Simulation summary

clean (0001) surface of ruthenium, C atom (bonded to O and Ru, and to 3 Ru of the surface; one of 3 alike) of intact adsorbed tricarbonyl(2,3-dimethylbutadiene)ruthenium, surface coverage 0.99 nm⁻² | PBEsol ΔSCF on r2SCAN+rVV10 geometries (remark: not checked against measurements; at best metastable, as a reacted form is lower) | C 1s XPS chemical shift vs. C bonded to O and Ru in the free Ru(dmbd)(CO)3 molecule, corrected by adding the bare surface's work function -2.27 eV
surface of dried amorphous SiO2, with exposed Si atoms under strain and 1.4 free OH per square nanometre, C atom (bonded to 3 H and C; one of 2 alike) of intact adsorbed acetylacetone (enol), surface coverage 0.69 nm⁻² | HSE06 ΔSCF on r2SCAN+rVV10 geometries (remark: not checked against measurements; one small patch, and a learned potential made the glass; the surface is metastable, as it has a lower form; at best metastable, as a reacted form is lower) | ΔEB(C 1s) relative to C bound to 3 H and C (non-H neighbor at 1.50 Å) in the free Hacac molecule 0.43 eV
bare monoclinic HfO2(-111), C atom (in C6H16NSi; bonded to H, N and 2 C; one of 2 alike) of reacted SiH3(NiPr2) (split into C6H16NSi (on O) and H (on Hf)), coverage 0.76 per nm² | r2SCAN ΔSCF on r2SCAN+rVV10 geometries (remark: not checked against measurements; other products may be lower) | core-level C 1s binding-energy shift (relative to C bonded to H, N and 2 C in gaseous SiH3(NiPr2)) -0.27 eV | initial-state part of the C 1s shift (relative to C bonded to H, N and 2 C in gaseous SiH3(NiPr2)) 0.76 eV | final-state (screening) part of the C 1s shift (relative to C bonded to H, N and 2 C in gaseous SiH3(NiPr2)) -1.03 eV
half-monolayer (2×1) phase of O in triply coordinated sites on Mo(110), C atom (bonded to O and Ru, and to 3 Mo of the surface) of intact adsorbed tricarbonyl(1,3-cyclohexadiene)ruthenium, surface coverage 0.89 nm⁻² | r2SCAN ΔSCF on r2SCAN+rVV10 geometries (remark: not checked against measurements; at best metastable, as a reacted form is lower) | core-level C 1s binding-energy shift (relative to C bonded to O and Ru in gaseous Ru(chd)(CO)3, after adding the adsorbate-free surface's work function) -3.19 eV | initial-state part of the C 1s shift (relative to C bonded to O and Ru in gaseous Ru(chd)(CO)3, after adding the adsorbate-free surface's work function) 0.40 eV | final-state (screening) part of the C 1s shift (relative to C bonded to O and Ru in gaseous Ru(chd)(CO)3, after adding the adsorbate-free surface's work function) -3.59 eV
α-Al2O3 (0001) (hydroxylated, bridging OH: 15.3 nm⁻²), C atom (bonded to 3 H and C; one of 4 alike) of intact adsorbed Hf(OEt)4, surface coverage 0.73 nm⁻² | HSE06 ΔSCF on r2SCAN+rVV10 geometries (remark: not checked against measurements) | core-level C 1s binding-energy shift (relative to C bonded to 3 H and C in gaseous Hf(OEt)4) -0.83 eV